Within HSE06, Al-site Ti adjacent to Al-site Hf (Ti_Al–Hf_Al) in AlN (aluminium nitride) (charge +1, spin 1/2, about Cs symmetry, nucleus: Ti with 4 N at 1.94 to 2.08 Å, part of the defect and with the most spin) (remark: transition-metal guests' couplings missed their lab check; the orbital term is left out, and may be large) is found to have an A_dip(⁴⁷Ti) (A∥ = A_iso + 2A_dip) of 14.6 MHz.